{"formula": "hcp silver", "sg": "P6_3/mmc, #194", "case": "-1% axial strain in the [0001] direction", "xc": "PBE", "electronic density of states near the Fermi level (within about 0.2 eV) [states/eV per atom]": 0.294, "elastic strain energy [meV atom⁻¹]": 0.690, "σ_uniaxial (tensile > 0) [GPa]": -1.173}
{"formula": "calcite-type aluminum orthoborate", "sg": "R-3c, #167", "case": "-3% (0001) biaxial strain", "xc": "PBEsol", "ε_zz (z normal to the (0001) plane) [%]": 1.842}
{"formula": "rock-salt CsF", "sg": "Fm-3m", "case": "at 3 GPa", "xc": "LDA", "effective mass of electrons [m_0]": 0.91}
{"formula": "PbHgSeTe", "sg": "R3m", "xc": "HSE06@PBE", "computed bandgap energy [eV]": 1.08}
{"formula": "trigonal In2AlAs3", "sg": "P3m1, #156", "case": "cell parameters taken from In2GaAs3", "xc": "PBE", "arithmetic mean of the Voigt and Reuss shear moduli [GPa]": 28.52, "isotropic Young's modulus in the Voigt–Reuss–Hill (VRH) scheme [GPa]": 72.21, "elastic stiffness coefficient c11 [GPa]": 94.02, "elastic stiffness coefficient c12 [GPa]": 32.94, "elastic stiffness coefficient c13 [GPa]": 26.45, "elastic stiffness coefficient c33 [GPa]": 103.0}
{"formula": "orthorhombic Sr2Zr2P3Cl3", "sg": "Amm2, #38", "case": "at a pressure of 1 GPa", "xc": "PBE", "a [Å]": 6.117, "unit-cell parameter b [Å]": 6.211, "lattice parameter c [Å]": 12.75, "volumetric mass density [g/cm³]": 3.819, "mean nearest-neighbour distance [Å]": 2.658, "distance from phosphorus to the closest atom in its first coordination shell [Å]": 2.270}
{"formula": "rhombohedral MoSeTe", "sg": "R3m, #160", "xc": "GW (G0W0@PBEsol)", "computed minimum direct band gap [eV]": 1.762}
{"formula": "Hf2NbTi5Si8", "sg": "Pmm2", "case": "+2.4% biaxial strain in the (010) plane", "xc": "MACE-MPA-0 (machine-learned potential)", "elastic strain energy [meV atom⁻¹]": 6.214, "mean in-plane normal stress in the tension-positive convention [GPa]": 2.710}
{"formula": "TiMoNi4", "sg": "F-43m", "xc": "PBE", "magnetization M [μB/atom]": 0.37}
{"formula": "trigonal TiNb3Al2C2", "sg": "P-3m1, #164", "case": "-2% (0001) biaxial strain", "xc": "PBE", "electronic density of states near the Fermi level (within about 0.4 eV) [states/eV per atom]": 0.350, "elastic strain energy [meV atom⁻¹]": 13.32, "mean in-plane normal stress in the tension-positive convention [GPa]": -7.402}
{"formula": "hexagonal CaHgAs", "sg": "P6_3/mmc, #194", "xc": "HSEsol", "computed bandgap energy [eV]": 0.00}
{"formula": "orthorhombic PdAs", "sg": "Cmc2_1, #36", "xc": "PBEsol", "computed bandgap energy [eV]": 0.00}